Calculated properties

formula & space group & case & method & remark & result \\
\hline
amorphous HfO2 with 6.7×10¹⁴ OH/cm² & - & tetrakis(dimethylamido)hafnium adsorbed on a full inhibitor layer of bis(dimethylamino)dimethylsilane (bound by SiMe2(NMe2)2 + H* → SiC4H12N* + C2H7N; 1.7 per nm²), less one molecule per cell,, 1.19 nm² surface unit cell & transition-state theory on r2SCAN+rVV10 & not checked against measurements; one patch of a glass that a learned potential made; with estimated vibrations & activation energy of non-dissociative desorption at 250 °C (Arrhenius) 1.34 eV; log10 of the pre-exponential factor for molecular desorption in s⁻¹ at 250 °C 19.1; log10[k_des,mol (s⁻¹)] at 150 °C 3.1; log10[k_des,mol (s⁻¹)] at 250 °C 6.2; log10[k_des,mol (s⁻¹)] at 350 °C 8.2 \\
cobalt silicide CoSi2 & Fm-3m & freestanding 1.23-nm-thick (111)-oriented thin film, 12 atomic layers, Si termination top and bottom, bulk-truncated d12(Si–Co) = 0.77 Å, ordered H adatoms (8.2 nm⁻²) on the top face only & RPBE on rescaled r2SCAN geometries & this method missed its lab check on elements' work functions & work function Φ averaged over both faces 4.56 eV \\
clean Mo(110) surface & - & reaction triazole → C2H2N3* + H* (by C-H scission; triazole = 1,2,4-triazole), at a gas pressure of 10 Pa, in a 1.12 nm² simulation cell & transition-state theory on rev-vdW-DF2//r2SCAN+rVV10 & this method missed its lab check on sticking probabilities; with estimated vibrations & base-10 logarithm of the per-site net rate in s⁻¹ at 150 °C, assuming no competing reactions 4.2; base-10 logarithm of the per-site net rate in s⁻¹ at 250 °C, assuming no competing reactions 4.4; base-10 logarithm of the per-site net rate in s⁻¹ at 350 °C, assuming no competing reactions 4.4; base-10 logarithm of the per-site net rate in s⁻¹ at 450 °C, assuming no competing reactions 4.4 \\
added aluminum atom in amorphous SiOₓ at x = 1.5 & - & charge: +1, configurational average over supercells & DD-PBE0 on r2SCAN geometries & not checked against measurements; the glass is a bond-switching model & barrier for 10 Å migration out of its deepest site 2.18 eV \\